Computed values

compound, space group, functional, calculated fundamental gap including spin–orbit effects [eV]
Tl3UNp2Te6, C2/m, r2SCAN+rVV10, 0.17